DFT results

With HSE06, we obtain for Ga2Mn2Si(0001) surface [P-3m1, no. 164] (slab thickness = 10.0 Å) a net magnetic moment μ of 1.5 Bohr magnetons per atom.

With v2-sregTM, we obtain for a film, in (101) orientation, of AuTa (~8 Å slab cut parallel to the {221} planes of the cubic parent structure) a work function of 4.4 eV.

With PET-MAD-S 1.6 (machine-learned potential), we obtain for TiNbMo2 [Fm-3m] a GH of 39.22 GPa, an isotropic Young's modulus in the Voigt–Reuss–Hill (VRH) scheme of 108.1 GPa, a second-order elastic constant C11 of 213.4 GPa, a second-order elastic constant C12 of 116.2 GPa, a second-order elastic constant C44 of 33.96 GPa and a ν_VRH of 0.379.

With PBEsol+D3, we obtain for ZnCdMgSe3 [Imm2, no. 44] a harmonic mean of the directional hole effective masses of 0.283 m0.